Computed values

| Crystal | Symmetry | System | Functional | Result |
|---|---|---|---|---|
| trigonal HgZnSeTe | No. 156 | (001) plane strained biaxially by +1.5% | DFT-PBEsol | volume 28.8 Å³/atom |
| orthorhombic CuRbO$_{2}$ | No. 63 | in the CsCuO$_{2}$ lattice | DFT-r2SCAN | mean distance to the nearest neighbour 2.091 Å; mean distance from the Rb site to its 6 nearest neighbours 3.078 Å |
| tetragonal SnMnSr | No. 129 | in the BaMnSn lattice | DFT (LDA) | net magnetic moment 0.00 μB/atom |
| pyrite-type PtP2 | Pa-3 | - | DFT-HSE06 | computed band gap 1.80 eV |